Compound; Symmetry; Method; Remark; ΔE_mix vs. P63/mmc MoIr3 and P63/mmc MoPt3 [meV/atom]
monoclinic Pt3Ir3Mo2; #6; HSE; doubtful: it includes the strain energy of another functional's geometry; 87.55
orthorhombic PtIr5Mo2; #38; revTPSS; doubtful: it includes the strain energy of another functional's geometry; 29.81